Relaxed structures from a DFT study of N2 adsorbed on Ru(10-15) precovered with 8.9 NH per nm²

They can include metastable forms and reference structures, such as a clean host or a free molecule. Learned potentials proposed many of the starting structures, and made any amorphous part.

A slab (H12N14Ru80), relaxed in rev-vdW-DF2 with the first 40 atoms held:
106
Lattice="12.5651 0 0 -1.1695 10.7792 0 0 0 25" pbc="T T F"
Ru 6.883 0.747 6
Ru 6.591 3.442 6
Ru 6.299 6.136 6
Ru 6.006 8.831 6
Ru 0.308 0.034 6.134
Ru 0.016 2.728 6.134
Ru -0.276 5.423 6.134
Ru -0.569 8.118 6.134
Ru 4.544 1.856 6.803
Ru 4.252 4.551 6.803
Ru 3.96 7.246 6.803
Ru 3.667 9.941 6.803
Ru 10.535 1.143 6.937
Ru 10.242 3.838 6.937
Ru 9.95 6.533 6.937
Ru 9.657 9.227 6.937
Ru 2.498 0.271 7.607
Ru 2.205 2.966 7.607
Ru 1.913 5.661 7.607
Ru 1.621 8.355 7.607
Ru 8.196 2.252 7.741
Ru 7.903 4.947 7.741
Ru 7.611 7.642 7.741
Ru 7.318 10.337 7.741
Ru 0.159 1.381 8.411
Ru -0.134 4.075 8.411
Ru -0.426 6.77 8.411
Ru -0.718 9.465 8.411
Ru 6.149 0.667 8.544
Ru 5.857 3.362 8.544
Ru 5.564 6.057 8.544
Ru 5.272 8.752 8.544
Ru 10.385 2.49 9.214
Ru 10.092 5.185 9.214
Ru 9.8 7.88 9.214
Ru 9.508 10.574 9.214
Ru 3.81 1.777 9.348
Ru 3.518 4.471 9.348
Ru 3.225 7.166 9.348
Ru 2.933 9.861 9.348
Ru 8.341 0.906 9.988
Ru 8.064 3.603 10.012
Ru 7.762 6.297 10.009
Ru 7.48 8.985 10.003
Ru 1.755 0.202 10.114
Ru 1.474 2.877 10.096
Ru 1.19 5.603 10.12
Ru 0.877 8.27 10.12
Ru 5.972 2.013 10.759
Ru 5.688 4.721 10.799
Ru 5.422 7.392 10.793
Ru 5.104 10.103 10.777
Ru 11.995 1.298 10.929
Ru 11.672 3.993 10.922
Ru 11.403 6.698 10.941
Ru 11.098 9.388 10.924
Ru 3.895 0.44 11.569
Ru 3.611 3.116 11.601
Ru 3.039 8.577 11.571
Ru 3.341 5.779 11.665
Ru 9.386 5.077 11.846
Ru 9.671 2.434 11.875
Ru 9.085 7.831 11.856
Ru 8.796 10.48 11.881
Ru 1.697 1.553 12.327
Ru 1.32 4.207 12.324
Ru 1.172 6.951 12.396
Ru 0.824 9.645 12.363
Ru 7.506 0.838 12.479
Ru 7.168 3.435 12.486
Ru 6.573 8.937 12.523
Ru 6.868 6.179 12.637
N 8.722 6.39 13.203
N 9.289 1.015 13.259
Ru 5.294 1.925 13.287
Ru 11.936 2.701 13.279
Ru 11.646 5.296 13.264
Ru 11.352 8.108 13.253
Ru 4.411 10.012 13.325
Ru 11.086 10.701 13.272
N 10.099 3.825 13.377
Ru 5.014 4.555 13.415
Ru 4.701 7.361 13.418
N 9.527 9.212 13.371
N 2.824 6.575 13.531
N 0.67 1.439 14.049
N 0.018 6.822 14.054
H 9.68 1.061 14.211
H 9.555 3.764 14.248
N 0.461 4.139 14.169
H 9.094 6.416 14.163
H 8.982 9.157 14.24
N -0.106 9.529 14.151
H 2.631 5.904 14.288
N 5.921 6.025 14.408
N 5.671 8.843 14.354
N 5.186 0.598 14.665
N 3.918 3.941 14.931
H 1.155 1.491 14.951
H 0.495 6.877 14.961
H 0.841 4.15 15.124
H 0.313 9.572 15.088
H 6.027 8.853 15.317
H 6.271 6.1 15.371
H 5.645 0.667 15.585
N 3.296 3.729 15.849

A slab (H12N14Ru80), relaxed in rev-vdW-DF2 with the first 40 atoms held:
106
Lattice="12.5651 0 0 -1.1695 10.7792 0 0 0 25" pbc="T T F"
Ru 6.883 0.747 6
Ru 6.591 3.442 6
Ru 6.299 6.136 6
Ru 6.006 8.831 6
Ru 0.308 0.034 6.134
Ru 0.016 2.728 6.134
Ru -0.276 5.423 6.134
Ru -0.569 8.118 6.134
Ru 4.544 1.856 6.803
Ru 4.252 4.551 6.803
Ru 3.96 7.246 6.803
Ru 3.667 9.941 6.803
Ru 10.535 1.143 6.937
Ru 10.242 3.838 6.937
Ru 9.95 6.533 6.937
Ru 9.657 9.227 6.937
Ru 2.498 0.271 7.607
Ru 2.205 2.966 7.607
Ru 1.913 5.661 7.607
Ru 1.621 8.355 7.607
Ru 8.196 2.252 7.741
Ru 7.903 4.947 7.741
Ru 7.611 7.642 7.741
Ru 7.318 10.337 7.741
Ru 0.159 1.381 8.411
Ru -0.134 4.075 8.411
Ru -0.426 6.77 8.411
Ru -0.718 9.465 8.411
Ru 6.149 0.667 8.544
Ru 5.857 3.362 8.544
Ru 5.564 6.057 8.544
Ru 5.272 8.752 8.544
Ru 10.385 2.49 9.214
Ru 10.092 5.185 9.214
Ru 9.8 7.88 9.214
Ru 9.508 10.574 9.214
Ru 3.81 1.777 9.348
Ru 3.518 4.471 9.348
Ru 3.225 7.166 9.348
Ru 2.933 9.861 9.348
Ru 8.348 0.903 10.005
Ru 8.058 3.607 10.019
Ru 7.759 6.296 10.007
Ru 7.473 8.987 10.004
Ru 1.762 0.2 10.123
Ru 1.478 2.873 10.109
Ru 1.191 5.605 10.121
Ru 0.873 8.267 10.129
Ru 5.987 2.014 10.739
Ru 5.684 4.738 10.799
Ru 5.426 7.4 10.8
Ru 5.118 10.113 10.773
Ru 11.999 1.295 10.93
Ru 11.675 3.992 10.923
Ru 11.405 6.695 10.939
Ru 11.093 9.385 10.926
Ru 3.882 0.412 11.597
Ru 3.592 3.137 11.596
Ru 3.031 8.57 11.552
Ru 3.334 5.78 11.67
Ru 9.688 2.443 11.847
Ru 8.807 10.456 11.848
Ru 9.377 5.072 11.855
Ru 9.079 7.825 11.86
Ru 1.705 1.552 12.343
Ru 1.323 4.207 12.331
Ru 1.168 6.951 12.4
Ru 0.82 9.637 12.382
Ru 7.179 3.455 12.511
Ru 6.569 8.951 12.535
Ru 7.456 0.844 12.619
Ru 6.863 6.186 12.643
N 9.331 0.984 13.186
Ru 5.213 1.919 13.182
N 8.717 6.387 13.212
Ru 4.352 9.991 13.232
Ru 11.936 2.7 13.277
Ru 11.644 5.293 13.266
Ru 11.346 8.101 13.256
Ru 11.08 10.691 13.272
N 10.109 3.818 13.377
Ru 4.982 4.592 13.399
Ru 4.699 7.37 13.409
N 9.527 9.209 13.372
N 2.817 6.585 13.542
N 0.656 1.432 14.054
N 6.998 2.17 14.092
N 0.014 6.819 14.057
H 9.677 1.042 14.154
H 9.548 3.753 14.235
N 0.46 4.136 14.175
H 9.085 6.413 14.174
H 8.97 9.158 14.234
N -0.122 9.519 14.167
H 2.625 5.904 14.291
N 5.905 6.046 14.412
N 5.612 8.903 14.351
N 3.939 3.913 14.925
H 1.135 1.49 14.959
H 0.489 6.875 14.966
H 7.307 2.168 15.072
H 0.835 4.143 15.132
H 0.276 9.555 15.113
H 5.976 8.913 15.31
H 6.255 6.118 15.374
N 3.348 3.659 15.855

A slab (H12N14Ru80), relaxed in rev-vdW-DF2 with the first 40 atoms held:
106
Lattice="12.5651 0 0 -1.1695 10.7792 0 0 0 25" pbc="T T F"
Ru 6.883 0.747 6
Ru 6.591 3.442 6
Ru 6.299 6.136 6
Ru 6.006 8.831 6
Ru 0.308 0.034 6.134
Ru 0.016 2.728 6.134
Ru -0.276 5.423 6.134
Ru -0.569 8.118 6.134
Ru 4.544 1.856 6.803
Ru 4.252 4.551 6.803
Ru 3.96 7.246 6.803
Ru 3.667 9.941 6.803
Ru 10.535 1.143 6.937
Ru 10.242 3.838 6.937
Ru 9.95 6.533 6.937
Ru 9.657 9.227 6.937
Ru 2.498 0.271 7.607
Ru 2.205 2.966 7.607
Ru 1.913 5.661 7.607
Ru 1.621 8.355 7.607
Ru 8.196 2.252 7.741
Ru 7.903 4.947 7.741
Ru 7.611 7.642 7.741
Ru 7.318 10.337 7.741
Ru 0.159 1.381 8.411
Ru -0.134 4.075 8.411
Ru -0.426 6.77 8.411
Ru -0.718 9.465 8.411
Ru 6.149 0.667 8.544
Ru 5.857 3.362 8.544
Ru 5.564 6.057 8.544
Ru 5.272 8.752 8.544
Ru 10.385 2.49 9.214
Ru 10.092 5.185 9.214
Ru 9.8 7.88 9.214
Ru 9.508 10.574 9.214
Ru 3.81 1.777 9.348
Ru 3.518 4.471 9.348
Ru 3.225 7.166 9.348
Ru 2.933 9.861 9.348
Ru 8.353 0.905 10.009
Ru 8.048 3.6 10.005
Ru 7.769 6.296 10.008
Ru 7.464 8.99 10.005
Ru 1.765 0.184 10.116
Ru 1.46 2.895 10.112
Ru 1.18 5.574 10.116
Ru 0.875 8.285 10.112
Ru 5.982 2.02 10.783
Ru 5.694 4.702 10.777
Ru 5.398 7.409 10.782
Ru 5.109 10.092 10.778
Ru 11.979 1.298 10.929
Ru 11.71 3.999 10.935
Ru 11.394 6.688 10.929
Ru 11.124 9.389 10.936
Ru 3.926 0.444 11.619
Ru 3.591 3.1 11.562
Ru 3.341 5.833 11.619
Ru 3.006 8.49 11.561
Ru 9.676 2.395 11.875
Ru 9.382 5.128 11.874
Ru 9.091 7.787 11.88
Ru 8.797 10.517 11.881
Ru 1.439 4.241 12.33
Ru 0.854 9.631 12.33
Ru 1.687 1.55 12.364
Ru 1.103 6.94 12.364
Ru 7.416 0.803 12.548
Ru 7.237 3.513 12.493
Ru 6.831 6.192 12.547
Ru 6.652 8.902 12.491
Ru 12.242 0.015 13.274
Ru 5.291 1.925 13.346
Ru 11.963 2.61 13.269
N 9.02 3.708 13.252
Ru 4.978 4.656 13.33
Ru 11.658 5.404 13.273
Ru 4.707 7.313 13.343
Ru 11.379 8 13.27
N 8.43 9.096 13.262
Ru 4.393 10.044 13.329
N 10.414 1.133 13.373
N 9.829 6.52 13.371
N 0.381 4.131 14.029
N -0.203 9.521 14.03
N 0.772 1.447 14.164
H 9.444 3.753 14.19
H 9.293 6.463 14.245
N 0.188 6.836 14.164
H 8.83 9.14 14.211
H 9.883 1.081 14.251
N 6.51 0.694 14.389
N 5.929 6.089 14.388
N 4.901 3.268 14.692
N 4.335 8.656 14.693
H 0.879 4.179 14.925
H 0.294 9.57 14.926
H 1.193 1.5 15.1
H 0.61 6.886 15.099
H 6.848 0.696 15.357
H 6.266 6.111 15.357
H 5.408 3.344 15.585
H 4.867 8.725 15.572
N 8.601 2.679 16.336
N 7.845 3.405 16.674

A slab (H12N14Ru80), relaxed in rev-vdW-DF2 with the first 40 atoms held:
106
Lattice="12.5651 0 0 -1.1695 10.7792 0 0 0 25" pbc="T T F"
Ru 6.883 0.747 6
Ru 6.591 3.442 6
Ru 6.299 6.136 6
Ru 6.006 8.831 6
Ru 0.308 0.034 6.134
Ru 0.016 2.728 6.134
Ru -0.276 5.423 6.134
Ru -0.569 8.118 6.134
Ru 4.544 1.856 6.803
Ru 4.252 4.551 6.803
Ru 3.96 7.246 6.803
Ru 3.667 9.941 6.803
Ru 10.535 1.143 6.937
Ru 10.242 3.838 6.937
Ru 9.95 6.533 6.937
Ru 9.657 9.227 6.937
Ru 2.498 0.271 7.607
Ru 2.205 2.966 7.607
Ru 1.913 5.661 7.607
Ru 1.621 8.355 7.607
Ru 8.196 2.252 7.741
Ru 7.903 4.947 7.741
Ru 7.611 7.642 7.741
Ru 7.318 10.337 7.741
Ru 0.159 1.381 8.411
Ru -0.134 4.075 8.411
Ru -0.426 6.77 8.411
Ru -0.718 9.465 8.411
Ru 6.149 0.667 8.544
Ru 5.857 3.362 8.544
Ru 5.564 6.057 8.544
Ru 5.272 8.752 8.544
Ru 10.385 2.49 9.214
Ru 10.092 5.185 9.214
Ru 9.8 7.88 9.214
Ru 9.508 10.574 9.214
Ru 3.81 1.777 9.348
Ru 3.518 4.471 9.348
Ru 3.225 7.166 9.348
Ru 2.933 9.861 9.348
Ru 8.354 0.906 10.009
Ru 8.049 3.6 10.005
Ru 7.77 6.295 10.008
Ru 7.464 8.99 10.005
Ru 1.765 0.184 10.116
Ru 1.46 2.895 10.112
Ru 1.18 5.574 10.116
Ru 0.875 8.285 10.112
Ru 5.982 2.019 10.781
Ru 5.694 4.702 10.777
Ru 5.398 7.409 10.78
Ru 5.108 10.091 10.777
Ru 11.979 1.298 10.929
Ru 11.71 3.999 10.936
Ru 11.394 6.688 10.929
Ru 11.125 9.389 10.936
Ru 3.926 0.443 11.619
Ru 3.591 3.101 11.562
Ru 3.342 5.832 11.619
Ru 3.006 8.491 11.562
Ru 9.676 2.396 11.879
Ru 9.381 5.126 11.879
Ru 9.091 7.786 11.879
Ru 8.797 10.515 11.88
Ru 1.438 4.242 12.331
Ru 0.854 9.631 12.33
Ru 1.688 1.551 12.364
Ru 1.104 6.94 12.365
Ru 7.416 0.803 12.545
Ru 7.238 3.512 12.49
Ru 6.832 6.193 12.544
Ru 6.653 8.902 12.49
Ru 12.243 0.015 13.274
Ru 5.292 1.923 13.342
Ru 11.964 2.611 13.27
N 9.015 3.706 13.261
Ru 4.984 4.654 13.329
Ru 11.656 5.404 13.271
Ru 4.708 7.314 13.34
Ru 11.379 8 13.27
N 8.431 9.095 13.261
Ru 4.396 10.044 13.332
N 10.414 1.131 13.371
N 9.828 6.521 13.371
N 0.38 4.132 14.03
N -0.203 9.52 14.031
H 9.88 1.073 14.247
N 0.773 1.447 14.165
H 9.417 3.75 14.209
H 9.294 6.463 14.246
N 0.185 6.836 14.164
H 8.832 9.139 14.21
N 6.516 0.701 14.387
N 5.929 6.091 14.385
N 4.924 3.267 14.695
N 4.335 8.653 14.694
H 0.871 4.191 14.928
H 0.295 9.569 14.927
H 1.195 1.501 15.099
H 0.599 6.88 15.102
H 6.852 0.728 15.356
H 6.258 6.118 15.357
H 5.465 3.335 15.569
H 4.868 8.719 15.574
N 2.49 5.433 16.45
N 3.482 5.783 16.771
